Calculated properties

DFT (PBE) gives Li4YAl8 in I4/mmm an E_form of -0.19 eV/atom.
r²SCAN+rVV10 predicts that MgGa2Te4 in I-4 has an E_form of -0.57 eV/atom.
r²SCAN+rVV10 gives CsEuI2Br in No. 127 an E_form of -1.95 eV/atom.
r2SCAN meta-GGA gives LiB2O3 in P-1 an E_form of -2.29 eV/atom.
DFT (PBE) gives Cr3Si-type Nb3Rh an E_form of -0.28 eV/atom.
HSE06 hybrid DFT predicts that K3ZnH5 in No. 140 has an E_form of -0.25 eV/atom.
r2SCAN meta-GGA gives Ba3Pt5Ga6 in No. 189 an E_form of -0.68 eV/atom.
r2SCAN meta-GGA predicts that UMoC in No. 166 has an E_form of 0.04 eV/atom.
r²SCAN+rVV10 gives PO2Br in No. 76 an E_form of -1.56 eV/atom.
r²SCAN+U predicts that RhO(OH) in No. 31 has an E_form of -1.09 eV/atom.
r2SCAN meta-GGA predicts that Ti2CoCu in No. 156 has an E_form of -0.22 eV/atom.
HSEsol gives bromargyrite (AgBr) an E_form of -0.45 eV/atom. In the lab, it shows a formation enthalpy of -99.5 kJ/mol (cubic, 293 K).
DFT (PBE) gives Cs4CrS4 in No. 114 an E_form of -1.01 eV/atom.
r2SCAN meta-GGA gives Rh2Pt5B in No. 187 an E_form of -0.11 eV/atom.
r2SCAN meta-GGA predicts that Li4ZnS3 in No. 156 has an E_form of -1.28 eV/atom.
DFT (PBE) gives DyPd2Sn in Fm-3m an E_form of -0.86 eV/atom.
r2SCAN meta-GGA predicts that VMoP2 in P63/mmc has an E_form of -0.82 eV/atom.
r2SCAN meta-GGA gives Mn2CoGe2 in No. 12 an E_form of -0.18 eV/atom.
r2SCAN meta-GGA gives CaBeO2 in P21/c an E_form of -3.04 eV/atom.
r2SCAN meta-GGA gives fluorite ThO2 an E_form of -4.19 eV/atom. In the lab, it shows a formation enthalpy of -291.6 kcal/mol (298 K).
r2SCAN meta-GGA gives LaZr2Zn6 in No. 191 an E_form of -0.38 eV/atom.
r2SCAN meta-GGA predicts that V2Co3NiSi2 in No. 224 has an E_form of -0.41 eV/atom.
DFT (PBE) gives NbPt3 in No. 194 an E_form of -0.65 eV/atom.
r2SCAN meta-GGA predicts that URhPdGaGe in P4/nmm has an E_form of -0.66 eV/atom.